First-principles data

We ran r²SCAN+rVV10 on an O atom (bonded to S; accepting an H bond from O) of intact adsorbed SOCl2 on hydroxylated m-HfO2(-111) with terminal and bridging OH coverages of 2.3 and 2.3 nm⁻² (areal coverage of 0.76 per square nanometer) (remark: partly dissociated, with a bond stretched by over 18%; at best metastable, as a reacted form is lower) and found that its d_O-S is 1.45 Å, its H···acceptor distance of the hydrogen bond accepted from O is 1.72 Å and its perpendicular height above the outermost heavy atom of the adsorbate-free substrate is 1.7 Å.